DFT results

At the a mean-field microkinetic model on optB88-vdW//rev-vdW-DF2 (worse than guessing on published processes) level, the TaSi2 film grown by thermal ALD from successive TaI5, SiCl4 and H2 exposures, in that order, on Si-terminated TaSi2(10-12) (doses: 10 Pa for 2 s then 100 Pa for 10 s then 100 Pa for 10 s, with 5 s purges) (remark: this model missed its lab check; growth from the precursor alone may be false; no growth of TaSi2; that may be false, as this functional puts deposition too far uphill; not yet steady; the outcome rests on a by-product's vapour pressure, which is very unsure) shows a net growth per cycle of silicon at a deposition temperature of 200 °C of -0.069 atoms/nm² and a net growth per cycle of tantalum at a deposition temperature of 200 °C of 0.0074 atoms/nm².

According to a mean-field microkinetic model on RPBE//rev-vdW-DF2 (worse than guessing on published processes), thermal ALD of WSi2 on Si-terminated tetragonal WSi2(112) using W(CO)6 and then SiH3Cl (doses: 10 Pa for 2 s then 100 Pa for 10 s, with 5 s purges) (remark: this model missed its lab check; growth from the precursor alone may be false; the model has no sink for the precursor's carbon, so any that stays limits growth; some by-products' volatility is assumed; saturation is unsure, as dense layers rebuild the surface; no growth of WSi2; that may be false, as this functional puts deposition too far uphill) has a net growth per cycle of silicon at a deposition temperature of 100 °C of 0.00 atoms/nm², a net growth per cycle of tungsten at a deposition temperature of 100 °C of 0.00 atoms/nm², a net growth per cycle of silicon at a deposition temperature of 200 °C of 0.00 atoms/nm², a net growth per cycle of tungsten at a deposition temperature of 200 °C of 0.00 atoms/nm², a net growth per cycle of silicon at a deposition temperature of 300 °C of 0.00 atoms/nm² and a net growth per cycle of tungsten at a deposition temperature of 300 °C of 0.00 atoms/nm².

At the a mean-field microkinetic model on r2SCAN+rVV10//rev-vdW-DF2 (worse than guessing on published processes) level, thermal ALD of TiSi2 on Si-terminated C54-TiSi2(111) from TiI4, then SiH3Cl (doses: 10 Pa for 2 s then 100 Pa for 10 s, with 5 s purges) (remark: this model missed its lab check; some by-products' volatility is assumed; saturation is unsure, as dense layers rebuild the surface; no growth of TiSi2; that may be false, as this functional puts deposition too far uphill) shows a net growth per cycle of silicon at a deposition temperature of 400 °C of 0.18 atoms/nm² and a net growth per cycle of titanium at a deposition temperature of 400 °C of 0.091 atoms/nm².